Computed values

compound	symmetry	method	result
double perovskite Ba2LuIrO6	-	PBEsol	ωp for minority-spin electrons 2.0 eV; Fermi-level DOS of minority-spin electrons 0.31 per eV per atom; λep (minority spin) 0.28; transport e-ph coupling strength of minority-spin electrons 0.31
monoclinic Ca7CuPt2O12	C2, #5	r²SCAN	distance to the convex hull 15 meV atom⁻¹; cohesive energy 5.25 eV per atom; ρ_calc 5.57 g/cm³; energy of formation including the spin-orbit interaction -2.354 eV per atom